According to r²SCAN on r²SCAN+rVV10 geometries, a surface Cu atom (bonded to 9 Cu, and to Ga of the adsorbate; level with the adsorbate-free surface's top heavy atom; one of 2 alike) beside reacted GaI3 (split into GaI (on Cu) and 2 × I (on Cu)) on bare Cu(111) (coverage 1.14 per nm²) (remark: other products may be lower) has an atoms-in-molecules (AIM) charge on Cu in the ground state of -0.11 e and a Bader atomic charge q(Cu) in the core-hole final state, hole charge counted of 0.38 e.